Q: What does HSE06 give for Ag2BeSiTe2Se2 [C2, monoclinic]?
A: The median energy of the optical transitions is 5.585 eV and the energy of mixing from BeAg2SiTe4 and BeAg2SiSe4 in the I-4 structure is 14 meV/atom.